DFT results

When a Fe dopant on an Al site in α-Al2O3 (R-3c, no. 167) (in its lowest form at each charge) is calculated with hybrid DFT (HSE06) (remark: the supercell may bias an open shell's anisotropy; not checked against measurements), the dE_f/dε_∥ ((001) biaxial strain, tension positive, charge state -1, EF = E_VBM) is -270 meV/%, the strain derivative of the defect formation energy for uniaxial stress along [100] (tensile strain positive), charge state -1, EF at the VBM, minimum over defect orientations is -99 meV/% and the maximum strain derivative of the defect formation energy over orientations, uniaxial tension along [100], charge state -1, Fermi level at the VBM is -86 meV/%.

When a F dopant on an O site paired with a Ti dopant on a Hf site in ferroelectric orthorhombic HfO2 (in its lowest form at each charge) is calculated with DD-r2SCAN (remark: the supercell may bias an open shell's anisotropy; not checked against measurements), the rate of change of formation energy with (001) in-plane biaxial tensile strain at charge 0 is 43 meV/% and the ∂E_form/∂ε for [100] uniaxial loading with free lateral relaxation, tensile strain positive, charge 0 is 16 meV/%.

We ran DD-r2SCAN on N in an interstitial position in bixbyite In2O3 (Ia-3, no. 206) (in its lowest form at each charge) (remark: the supercell may bias an open shell's anisotropy; not checked against measurements) and found that its biaxial strain coefficient of the defect formation energy ((001) plane, tensile positive), lowest value over all orientations, charge state +2, Fermi energy at the valence-band edge is -237 meV/%, its largest (most positive) strain derivative of the formation energy among defect orientations, (001) biaxial tension, charge state +2, Fermi level at the valence band maximum is -37 meV/%, its strain derivative of the defect formation energy for uniaxial stress along [110] (tensile strain positive), charge state +2, EF at the VBM, minimum over defect orientations is -92 meV/% and its maximum strain derivative of the defect formation energy over orientations, uniaxial tension along [110], charge state +2, Fermi level at the VBM is 17 meV/%.

We ran HSEsol on an Al dopant on a Zn site paired with an In vacancy in InGaZnO4 (P2/m, no. 10) (with its cations ordered, in its lowest form at each charge) (remark: the supercell may bias an open shell's anisotropy; not checked against measurements) and found that its dE_f/dε_∥ ((001) biaxial strain, tension positive, charge state -1, EF = E_VBM) is 72 meV/% and its formation energy strain slope, uniaxial tension ∥ [100], q = -1, EF − E_VBM = 0 is 46 meV/%.